First-principles data

Compound & Symmetry & Theory & Rigidity modulus [GPa] & Modulus of elasticity [GPa] \\
\hline
Zr5Al2SiN & Cc & DFT-r2SCAN & 88 & 216 \\
RbTlAl2O4 & Pbca, No. 61 & DFT-r2SCAN & 41 & 106 \\
SrPbCu4O4 & P21/c & r2SCAN+U & 15 & 42 \\
La2Mn3Cu9P7 & P-6, No. 174 & DFT-r2SCAN & 59 & 150 \\